Compound & Symmetry & Case & Method & Remark & Result \\
\hline
Ba2TiS3Se & Immm & (010) surface, 7.3 Å film & HISS & - & valence band maximum below the vacuum level 4.99 eV \\
(010) orthorhombic AlIn$_2$Sb$_3$ surface & Imm2 & 13.6 Å film & r²SCAN & - & electron affinity χ 3.75 eV \\
(110) cubic AlCoIrMg surface & F-43m & 12.6 Å film & GGA-PBEsol & - & surface energy γ 2.10 J m⁻² \\
tetragonal Y$_2$MgTe$_4$ & I4$_1$/amd & Bi atom occupying a Mg lattice site ($\mathrm{Bi_{Mg}}$), 1 in 4 & WC & doubtful: it includes the strain energy of another functional's geometry & substitution energy 2.47 eV \\